## C12H12Br2Cl2CuN2 (P-1), +3% biaxial strain in the (001) plane
LDA results
net spin moment: 0.0 μB per atom

## La$_2$Co$_2$ZnCd (P-3m1), on the lattice of La2Pd2ZnCd
GGA-PBEsol results
net spin moment: 0.0 μB per atom

## Co$_5$AlCu (I4mm)
HSE results
net spin moment: 1.3 μB per atom

## RuFeP$_2$ (P2$_1$/m)
PBEsol+SOC results
net spin moment: 0.1 μB per atom

## Ag$_2$ReCl$_6$ (Fm-3m)
MVS results
net spin moment: 0.3 μB per atom

## Mn$_3$Co$_2$PtIr$_2$ (Fmm2), on the lattice of Mn3Co2PtNi2
r²SCAN results
remark: doubtful: it relaxed to a cell whose proportions differ from the given one's by over 8%
net spin moment: 0.0 μB per atom

## Np$_2$Pt$_2$In (P4/mbm)
LDA results
remark: not the ground state
net spin moment: 1.4 μB per atom

## MnFeGe2 (P4/mmm), -2.25% biaxial strain in the (100) plane, other dimensions held
r²SCAN results
remark: doubtful: this method may have relaxed the cell to another structure than the given one
net spin moment: 1.0 μB per atom

## Mn$_2$Cu$_2$N (P4/mmm)
MGGAC results
net spin moment: 1.4 μB per atom

## MgNi2O4 (I41/a), spins ferromagnetic
GGA-PBEsol results
net spin moment: 0.3 μB per atom

## MnPt4Ni4 (I4/mmm)
GGA-PBEsol results
net spin moment: 0.7 μB per atom

## SrZrFe$_4$Ge$_4$ (C2/m), spins ferromagnetic
LDA results
net spin moment: 0.7 μB per atom

## hcp Ni (P63/mmc), -1.5% uniaxial strain along [0001]
LDA results
net spin moment: 0.6 μB per atom
observed: unstrained Ni (Fm-3m): saturation moment per atom 0.6 μB (bulk)

## IrCoGa$_2$ (P4/mmm)
rSCAN results
net spin moment: 0.1 μB per atom

## CeCuPb (P63/mmc)
LDA+U results
net spin moment: 0.3 μB per atom

## C$_{10}$H$_8$Cl$_2$CuI$_2$N$_2$ (P-1), +0.5% uniaxial strain along [100]
rVV10 results
net spin moment: 0.0 μB per atom

## MnCo$_4$Al$_5$ (P4/mmm)
optPBE-vdW results
net spin moment: 0.2 μB per atom

## HfCr$_4$Zn$_3$ (P4/mmm), on the lattice of HfCr4Al3
r²SCAN results
net spin moment: 1.6 μB per atom

## Fe$_9$Mo$_3$Co$_2$ (Amm2), at 5 GPa
r²SCAN results
remark: doubtful
net spin moment: 1.8 μB per atom

## Co$_4$Cu$_3$Pd (P-6m2)
PBEsol+SOC results
net spin moment: 0.9 μB per atom

## FeCo$_2$Ni (I4/mmm)
BLYP results
net spin moment: 1.7 μB per atom

## Co$_2$PdPtMn$_8$ (C2/m), on the lattice of Co2PdPtNi8
GGA-PBEsol results
remark: doubtful
net spin moment: 0.0 μB per atom

## Sc3CrN (Pm-3m)
HSE results
remark: not the ground state
net spin moment: 1.1 μB per atom

## murdochite-type Mg$_6$MnO$_8$, +0.5% uniaxial strain along [001]
r²SCAN results
net spin moment: 0.2 μB per atom

## BaCr2As2O8 (P1)
PBE+U results
net spin moment: 0.6 μB per atom

## Fe2Co (P-3m1)
HSE12s results
net spin moment: 2.6 μB per atom

## Fe6PtPd (Fm-3m)
MS2 results
net spin moment: 2.2 μB per atom

## CoNi5Al (I4mm)
GGA-PBEsol results
net spin moment: 0.5 μB per atom

## Fe2Pt3Ni3 (Cm)
GGA-PBEsol results
net spin moment: 1.0 μB per atom

## Mn$_2$As$_2$O$_7$ (C2/m), spins ferromagnetic
M11 results
net spin moment: 0.9 μB per atom

## MgMoF$_6$ (P-31c), -0.8% biaxial strain in the (0001) plane
HSE12s results
net spin moment: 0.2 μB per atom

## SrPdFeAs2 (F222), +2.4% uniaxial strain along [001], other dimensions held
LDA results
net spin moment: 0.0 μB per atom